Formula & Method & Remark & hop frequency per pathway on the terrace at 25 °C [s⁻¹] & hop frequency per pathway on the terrace at 100 °C [s⁻¹] & hop frequency per pathway on the terrace at 250 °C [s⁻¹] & hop frequency per pathway on the terrace at 400 °C [s⁻¹] \\
\hline
single ruthenium adatom at a B step with a triangular microfacet on Ru(0001), with Sn in every third edge site & transition-state theory on r²SCAN+rVV10 with PBEsol's prefactor & this method missed its lab check on barriers; the program warned about an electronic state; functionals disagree on its spin; the slab's magnetism may be an artefact; the added element's arrangement is assumed & 44 & 6900 & 2.2e+06 & 5.3e+07 \\
single Ti adatom at a close-packed step on the Cu(100) surface & transition-state theory on PBEsol with r²SCAN+rVV10's prefactor & the same calculation in r2SCAN+rVV10 missed its lab check on barriers & 1300 & 100000 & 1.5e+07 & 2.3e+08 \\